DFT results

Compound, Space group, System, Theory, Remark, Result
Ca1 Pd2 Zn2, "P4/mbm, tetragonal", "In incorporated on the Pd sublattice, 1 in 12", r2SCAN+SOC, -, density of states within about 0.4 eV of the Fermi level 0.344 states/eV per atom
N2 S1 Sn1 Y4, "P-6m2, hexagonal", "Te incorporated on the S sublattice, 1 in 4", HSE06, -, substitution energy 2.53 eV
ε-InSe, -, "Cr incorporated on the In sublattice (site 1 of 2), 6.25% Cr", r2SCAN+rVV10, "doubtful: the moment doesn't fit the electron count, so bands are partly filled on this k-mesh", computed gap between filled and empty levels 0.000 eV
Hf3 S2 Se3 Te1, "Cm, monoclinic", "2D form, 1 layer", vdW-DF3-opt1, -, electron affinity 5.02 eV
Hf2 S10 Sn3, "P-3m1, trigonal", "neutral Hf monovacancy, 45-atom cell", r2SCAN+D3(BJ), -, computed widest gap near the Fermi level 1.084 eV; computed gap between filled and empty levels 1.084 eV
ordered Sn0.25Ge0.75Se2, "C2, monoclinic", "Si incorporated on the Ge sublattice (site 2 of 2), 16.7% Si", HSE06, -, lattice constant a 8.583 Å; lattice constant b 9.640 Å; lattice constant c 8.593 Å; mean distance from the doped site to its 4 nearest neighbours 2.280 Å; change in volume per atom -0.874 %
CsCl-type FeSi, -, "Ag incorporated on the Fe sublattice, 6.25% Ag", optPBE-vdW, doubtful, density of states within about 0.4 eV of the Fermi level 0.559 states/eV per atom
C2 Ti1 W1, "P31m, trigonal", "Mn incorporated on the Ti sublattice (3-fold site), 1 in 9", GGA-PBEsol, -, substitution energy 0.97 eV